Calculated properties

According to r2SCAN, Hf$_{6}$AlGaN in F-43m, cubic has an average DOS within approximately ±0.2 eV of the Fermi level of 0.826 states/eV per atom.
At the optB86b-vdW level, PbCdSe$_{2}$ in P4/mmm, tetragonal shows an average DOS within approximately ±0.2 eV of the Fermi level of 0.564 states/eV per atom.
According to LDA, tetragonal dimolybdenum boride has an average DOS within approximately ±0.2 eV of the Fermi level of 0.716 states/eV per atom.
At the r²SCAN+rVV10 level, Y2PdAu3Ga4 in P-4m2 shows an average DOS within approximately ±0.2 eV of the Fermi level of 0.440 states/eV per atom.
At the OFR2 level, Pt3Al in Pmmn shows an average DOS within approximately ±0.2 eV of the Fermi level of 0.842 states/eV per atom.
At the r2SCAN level, MoW$_{7}$ in P4/mmm, tetragonal shows an average DOS within approximately ±0.2 eV of the Fermi level of 0.440 states/eV per atom.
According to OFR2, Pd$_{5}$Zn$_{3}$ in Cmmm, orthorhombic (ε$_{biax}$ = +3% in the (010) plane, all other strains zero) has an average DOS within approximately ±0.2 eV of the Fermi level of 0.380 states/eV per atom.
At the TASK level, Sc$_{2}$ZrTaN$_{4}$ in P2/m, monoclinic (uniaxial [001] strain of +1.5%) shows an average DOS within approximately ±0.2 eV of the Fermi level of 0.256 states/eV per atom.
According to LDA, CaPdCuGa$_{2}$ in I-4m2, tetragonal (pressure: 2.5 GPa) has an average DOS within approximately ±0.2 eV of the Fermi level of 0.483 states/eV per atom.
At the rev-vdW-DF2 level, ZrSeTe in P3m1, trigonal shows an average DOS within approximately ±0.2 eV of the Fermi level of 0.258 states/eV per atom, an average band velocity magnitude at E$_{F}$ of 3.814 10⁵ m/s and a total energy with respect to the P1 structure of -6.13 meV/atom.
According to MS-PBEl, BaSrTiRuO$_{6}$ in F-43m, cubic (uniaxial [111] strain of +3%) has an average DOS within approximately ±0.2 eV of the Fermi level of 0.224 states/eV per atom, a spin polarization P close to the Fermi level of -99.86 % and a largest local magnetic moment (spin contribution) of 1.388 Bohr magnetons.
According to HSE06+D3(BJ), TaS2 in Fmm2 (on the lattice of TaSe2) has an average DOS within approximately ±0.2 eV of the Fermi level of 0.658 states/eV per atom and an average band velocity magnitude at E$_{F}$ of 3.093 10⁵ m/s.
At the LDA level, Ge$_{6}$Si$_{3}$C in R3m, rhombohedral shows an average DOS within approximately ±0.2 eV of the Fermi level of 0.058 states/eV per atom.
According to r2SCAN, CaPdPO$_{6}$ in P312, trigonal (-2.4% isotropic strain within the (0001) plane) (remark: doubtful: the average over energy may be far from the value at the Fermi level itself, and can even change the other way) has an average DOS within approximately ±0.2 eV of the Fermi level of 0.647 states/eV per atom.
At the PBEsol level, TaNbMn2Cr2 in Imm2 shows an average DOS within approximately ±0.2 eV of the Fermi level of 1.379 states/eV per atom, a spin polarization P close to the Fermi level of 11.02 % and a largest local magnetic moment (spin contribution) of 0.733 Bohr magnetons.
According to PBEsol, LaAu$_{2}$Li$_{2}$ in I4/mmm, tetragonal (-1.6% isotropic strain within the (001) plane) has an average DOS within approximately ±0.2 eV of the Fermi level of 0.478 states/eV per atom, an energy relative to the unstrained structure of 3.075 meV/atom and a direction-averaged in-plane stress σ$_{ip}$ (positive for tension) of -1.565 GPa.